Simulation summary

[DFT-PBE] CaF2-type nickel disilicide(111), slab thickness = 15.7 Å: mean nearest-neighbour distance = 2.340 Å, vertical distance between the film's topmost and bottommost nuclei = 13.93 Å, smallest interatomic separation = 2.319 Å